1. La2Ni5Zn2 [R-3m]: r2SCAN unscreened plasma energy of the conduction electrons 2.73 eV, minimum unscreened plasma energy over polarizations 2.67 eV, energy of the lowest plasmon mode 12.64 eV, −ε′/ε″ (633 nm) 0.37, fraction of incident sunlight absorbed by an opaque specimen 37 %, T_vis of a 10 nm film 24 %
2. CaYRh2In4 [Amm2]: r2SCAN unscreened plasma energy of the conduction electrons 4.27 eV, minimum unscreened plasma energy over polarizations 3.82 eV, energy of the lowest plasmon mode 12.29 eV, −ε′/ε″ (633 nm) 0.09, fraction of incident sunlight absorbed by an opaque specimen 41 %, T_vis of a 10 nm film 31 %
3. ordered PtIn0.5Ga0.5 [Pmmn]: r2SCAN unscreened plasma energy of the conduction electrons 6.30 eV, minimum unscreened plasma energy over polarizations 4.83 eV, energy of the lowest plasmon mode 13.17 eV, −ε′/ε″ (633 nm) 0.14, fraction of incident sunlight absorbed by an opaque specimen 38 %, T_vis of a 10 nm film 29 %
4. Sc4MgAgAl2 [R-3m]: r2SCAN unscreened plasma energy of the conduction electrons 2.72 eV, energy of the lowest plasmon mode 13.00 eV, −ε′/ε″ (633 nm) 0.08, fraction of incident sunlight absorbed by an opaque specimen 45 %, T_vis of a 10 nm film 26 %, hyperbolic bandwidth 0.00 eV
5. MgIr8 [I4/mmm]: r2SCAN unscreened plasma energy of the conduction electrons 3.97 eV, minimum unscreened plasma energy over polarizations 3.30 eV, −ε′/ε″ (633 nm) 0.46, fraction of incident sunlight absorbed by an opaque specimen 26 %, T_vis of a 10 nm film 11 %, hyperbolic bandwidth 0.00 eV
6. SrMgZnIn2 [I-4m2]: r2SCAN unscreened plasma energy of the conduction electrons 5.29 eV, minimum unscreened plasma energy over polarizations 5.08 eV, energy of the lowest plasmon mode 11.03 eV, −ε′/ε″ (633 nm) 0.04, fraction of incident sunlight absorbed by an opaque specimen 41 %, T_vis of a 10 nm film 21 %
7. LaAl11 [I4_1/amd]: r2SCAN unscreened plasma energy of the conduction electrons 5.36 eV, minimum unscreened plasma energy over polarizations 5.04 eV, energy of the lowest plasmon mode 14.43 eV, −ε′/ε″ (633 nm) 1.6, fraction of incident sunlight absorbed by an opaque specimen 15 %, T_vis of a 10 nm film 11 %
8. BaLaMg2In2 [P-3m1]: r2SCAN unscreened plasma energy of the conduction electrons 2.52 eV, minimum unscreened plasma energy over polarizations 1.43 eV, energy of the lowest plasmon mode 10.41 eV, fraction of incident sunlight absorbed by an opaque specimen 46 %, T_vis of a 10 nm film 26 %, hyperbolic bandwidth 0.00 eV
9. Pd2Ag2Au7 [Immm]: r2SCAN unscreened plasma energy of the conduction electrons 5.58 eV, minimum unscreened plasma energy over polarizations 5.11 eV, −ε′/ε″ (633 nm) 0.42, fraction of incident sunlight absorbed by an opaque specimen 34 %, T_vis of a 10 nm film 29 %, hyperbolic bandwidth 0.00 eV
10. Ba2Pd7 [R-3m]: r2SCAN unscreened plasma energy of the conduction electrons 2.57 eV, minimum unscreened plasma energy over polarizations 2.27 eV, energy of the lowest plasmon mode 8.49 eV, −ε′/ε″ (633 nm) 0.01, fraction of incident sunlight absorbed by an opaque specimen 45 %, T_vis of a 10 nm film 25 %
11. TiPdPt2 [P4/mmm]: r2SCAN unscreened plasma energy of the conduction electrons 2.66 eV, minimum unscreened plasma energy over polarizations 2.61 eV, energy of the lowest plasmon mode 21.88 eV, fraction of incident sunlight absorbed by an opaque specimen 38 %, T_vis of a 10 nm film 8 %, hyperbolic bandwidth 0.00 eV
12. Sr2Ir4GeAs3 [P-4m2]: r2SCAN unscreened plasma energy of the conduction electrons 3.56 eV, minimum unscreened plasma energy over polarizations 1.90 eV, energy of the lowest plasmon mode 17.25 eV, −ε′/ε″ (633 nm) 0.24, fraction of incident sunlight absorbed by an opaque specimen 44 %, T_vis of a 10 nm film 36 %
13. CuAu4Zn4 [I4/mmm]: r2SCAN unscreened plasma energy of the conduction electrons 8.30 eV, minimum unscreened plasma energy over polarizations 8.23 eV, −ε′/ε″ (633 nm) 1.5, fraction of incident sunlight absorbed by an opaque specimen 18 %, T_vis of a 10 nm film 32 %, hyperbolic bandwidth 0.00 eV
14. SrZrTiIr2 [I-4m2]: r2SCAN unscreened plasma energy of the conduction electrons 3.12 eV, minimum unscreened plasma energy over polarizations 2.92 eV, energy of the lowest plasmon mode 10.22 eV, fraction of incident sunlight absorbed by an opaque specimen 52 %, T_vis of a 10 nm film 29 %, hyperbolic bandwidth 0.00 eV
15. NiCu6Au5 [Cmmm]: r2SCAN unscreened plasma energy of the conduction electrons 6.77 eV, minimum unscreened plasma energy over polarizations 6.48 eV, −ε′/ε″ (633 nm) 1.0, fraction of incident sunlight absorbed by an opaque specimen 27 %, T_vis of a 10 nm film 34 %, hyperbolic bandwidth 0.00 eV
16. Dy5Au2Bi [I4/mcm]: r2SCAN unscreened plasma energy of the conduction electrons 2.27 eV, minimum unscreened plasma energy over polarizations 2.09 eV, energy of the lowest plasmon mode 13.41 eV, −ε′/ε″ (633 nm) 0.18, fraction of incident sunlight absorbed by an opaque specimen 47 %, T_vis of a 10 nm film 39 %
17. Mg2ZrPt [Cmcm]: r2SCAN unscreened plasma energy of the conduction electrons 3.52 eV, minimum unscreened plasma energy over polarizations 3.27 eV, energy of the lowest plasmon mode 13.41 eV, −ε′/ε″ (633 nm) 0.21, fraction of incident sunlight absorbed by an opaque specimen 42 %, T_vis of a 10 nm film 32 %
18. AcPd3Au2 [P6/mmm]: r2SCAN unscreened plasma energy of the conduction electrons 4.28 eV, minimum unscreened plasma energy over polarizations 3.26 eV, energy of the lowest plasmon mode 8.63 eV, −ε′/ε″ (633 nm) 0.02, fraction of incident sunlight absorbed by an opaque specimen 43 %, T_vis of a 10 nm film 25 %
19. Ca3Au2Sn [P4/mmm]: r2SCAN unscreened plasma energy of the conduction electrons 5.89 eV, minimum unscreened plasma energy over polarizations 4.34 eV, energy of the lowest plasmon mode 11.49 eV, −ε′/ε″ (633 nm) 1.0, fraction of incident sunlight absorbed by an opaque specimen 31 %, T_vis of a 10 nm film 45 %
20. HfCu2Al5 [I4/mmm]: r2SCAN unscreened plasma energy of the conduction electrons 5.50 eV, minimum unscreened plasma energy over polarizations 3.89 eV, energy of the lowest plasmon mode 16.83 eV, fraction of incident sunlight absorbed by an opaque specimen 37 %, T_vis of a 10 nm film 15 %, hyperbolic bandwidth 0.18 eV
21. YNi5 [P6/mmm]: r2SCAN unscreened plasma energy of the conduction electrons 4.41 eV, minimum unscreened plasma energy over polarizations 4.18 eV, energy of the lowest plasmon mode 8.09 eV, −ε′/ε″ (633 nm) 0.30, fraction of incident sunlight absorbed by an opaque specimen 35 %, T_vis of a 10 nm film 22 %
22. La2NiSb4 [P-4m2]: r²SCAN+rVV10 unscreened plasma energy of the conduction electrons 3.62 eV, minimum unscreened plasma energy over polarizations 1.15 eV, energy of the lowest plasmon mode 14.32 eV, −ε′/ε″ (633 nm) 0.06, fraction of incident sunlight absorbed by an opaque specimen 44 %, T_vis of a 10 nm film 47 %
23. Ca5Zn4 [C2/m]: r2SCAN unscreened plasma energy of the conduction electrons 3.91 eV, minimum unscreened plasma energy over polarizations 2.40 eV, energy of the lowest plasmon mode 10.53 eV, −ε′/ε″ (633 nm) 2.0, fraction of incident sunlight absorbed by an opaque specimen 24 %, T_vis of a 10 nm film 51 %
24. Sm2Mn3Cu9P7 [P-6]: r2SCAN unscreened plasma energy of the conduction electrons 1.15 eV, minimum unscreened plasma energy over polarizations 0.83 eV, energy of the lowest plasmon mode 17.37 eV, fraction of incident sunlight absorbed by an opaque specimen 51 %, T_vis of a 10 nm film 22 %, hyperbolic bandwidth 0.00 eV